Simulation summary

* Ni13Pd4PtIn6N4 in Pmm2, (001) slab, without spin polarization: r²SCAN surface energy 1.29 J/m2
* RuTa4Te4 in Ibam, (310) slab, slab: large: learned potential, on a structure that it relaxed and DFT didn't adsorption energy of H by a learned potential, on a structure that it relaxed and DFT didn't 0.47 eV, adsorption energy of OOH by a learned potential, on a structure that it relaxed and DFT didn't 3.95 eV, adsorption energy of H less that of OOH by a learned potential, on a structure that it relaxed and DFT didn't -3.48 eV
* CsCl-type sodium hydride: HSE calculated least direct gap 5.81 eV
* KTiW3Si8N16 in Amm2: r²SCAN volume 12.1 Å³/atom
* FeAlO3 in C2/m: r²SCAN+U, with faces that a learned potential relaxed and DFT didn't formation energy of a 5 nm particle, from slabs that a learned potential relaxed and DFT didn't -2.396 eV per atom
* VGaAl2 in I4/mmm: r²SCAN+rVV10 magnetic moment 0.00 μB/atom
* K2CuV2O8 in P21: r²SCAN+U energy above competing phases 121 meV/atom
* CsTa6Si6N15 in P-62m: r²SCAN (remark: the magnetic order is undecided) largest atomic moment 0.05 μB, magnetisation 0.03 T, size of the spin polarisation at Fermi level 66 %
* Zr6C3Bi2H4 in R-3m: r²SCAN magnetic moment 0.00 μB/atom
* Cu3Al2 in Cmcm: r²SCAN magnetic moment 0.00 μB/atom
* HfTi2N3 in P63/mmc: r²SCAN magnetic moment 0.00 μB/atom
* ordered Hf11Ta0.5Nb0.5O12N8 in Pm: r²SCANh calculated band gap with spin-orbit coupling 1.49 eV, density 9.04 g/cm³, energy above competing phases 69 meV/atom
* Na4Zr2Si3O12 in R-3c: r²SCAN density 3.39 g/cm³, energy above competing phases 2 meV/atom, cohesive energy 6.02 eV/atom
* iridarsenite (iridium diarsenide): HSE calculated band gap 1.31 eV [experiment: optical gap = 1.0 eV (arsenopyrite type, powder, 298 K, approximate value, diffuse reflectance)]
* TiTaNbMo2Tc2 in R3m: r²SCAN density 10.60 g/cm³, energy above competing phases 31 meV/atom, cohesive energy 6.49 eV/atom, states at Fermi level 0.36 per eV per atom
* MgInO(BO3) warwickite: r²SCAN+rVV10 magnetic moment 0.00 μB/atom